Simulation summary

O vacancy near the SiO₂/Si(001) interface (model 2), 1.4 Å into the Si from interface 1, total charge 0, reaction: Si-Si + H2 → Si-H + H-Si; HISS + transition-state theory with a kT/h prefactor (remark: one path at one site in one model; may include a change elsewhere in the stack; the reactants have a lower arrangement; not checked against measurements); log10 of the zero-point-energy-corrected forward reaction frequency in Hz (s⁻¹) at 125 °C -16.4; log10 of the zero-point-energy-corrected forward reaction frequency in Hz (s⁻¹) at 400 °C -4.2